Computed values

formula	symmetry	method	directionally averaged hole effective mass (harmonic mean) [m_0]
In₂GaAl₂Sb₅	No. 8	DFT (r2SCAN)	0.089